Calculated properties

Crystal; Space group; Functional; Magnetic moment per atom [μB/atom]
SeO2; Pbca; r²SCAN+rVV10; 0.00
La3 Th1; Pm-3m; r²SCAN; 0.00
Cs2LiRhF6; P-3m1; r²SCAN+rVV10; 0.00
Ga1 I5 Pb1; P4/n; r²SCAN+rVV10; 0.00
Al2 O6 Sr1 Th1; R32; r²SCAN; 0.00
Sb1 Sc2 Te2; R-3m; r²SCAN+rVV10; 0.00
Br1 Cl7 Ge2; R3m; rev-vdW-DF2; 0.00
B2 Ga1 Ir5 Zn2; P4/mbm; r²SCAN; 0.00
Ba2LaVO6; Cmc21; GGA-PBEsol; 0.00
Na3 O1 S3 V1; Cmc21; r²SCAN+rVV10; 0.00
Al1 Mg1 N3 Si1; Cc; r²SCAN; 0.00
Ge2 Rh2 Yb1; I4/mmm; r²SCAN; 0.00